Computed values

Calculations on K6Cu3MnTa2Se4S8 (Fddd) with HSE06 hybrid DFT yield a calculated band gap E$_g$ of 0.68 eV.
Calculations on the (111) surface plane of AlWCo$_2$ (Fm$\bar{3}$m) with r2SCAN meta-GGA yield a work function Φ of 4.50 eV.
With r2SCAN+rVV10, we obtain for GaGeSe (R$\bar{3}$m) a shear modulus μ of 24 GPa and a Young's modulus of 60 GPa.
Calculations on La$_3$O$_7$ (P2$_1$/m) with r2SCAN meta-GGA yield a mass per unit volume of 5.89 g cm⁻³, a decomposition energy ΔE$_d$ (compound minus competing phases) of 57 meV per atom and a cohesive energy of 5.94 eV atom⁻¹.
Calculations on Al$_5$Ag$_3$S$_9$ (P1) with r2SCAN meta-GGA yield a volume per atom of 21.6 A^3/atom.
With HSE06 hybrid DFT, we obtain for AuAg$_{32}$Li$_7$F$_{40}$ (P1) a calculated band gap E$_g$ of 1.24 eV.
With r2SCAN+rVV10, we obtain for Cs$_{12}$O$_3$Te$_2$ (P2$_1$/m) an exfoliation energy of 12.3 meV Å⁻².
Calculations on AlAg$_2$O$_2$ (P$\bar{3}$m1) with r2SCAN meta-GGA yield a mass per unit volume of 7.44 g cm⁻³, a cohesive energy of 4.72 eV atom⁻¹ and a DOS at the Fermi level of 0.085 per eV per atom.
With the study of a defect (r2SCAN+rVV10, against HSE06's band edges, with one trapped carrier's self-interaction removed), we obtain for N on S's site in GeS2 (P42/nmc) a ΔH$_f$ of the defect at E$_F$ = E$_{VBM}$ + E$_g$/2 in its most favorable growth limit of 2.63 eV.
With r2SCAN+rVV10, we obtain for LaCaTe$_2$ (P4/mmm) a shear modulus μ of 28 GPa and a Young's modulus of 71 GPa.
Calculations on manganese(IV) selenite (P2$_1$/c) with HSE06 hybrid DFT yield a volume per atom of 14.1 A^3/atom.
With r2SCAN meta-GGA, we obtain for CsLuAu2Sb2 (P-3m1) a shear modulus μ of 18 GPa and a Young's modulus of 49 GPa.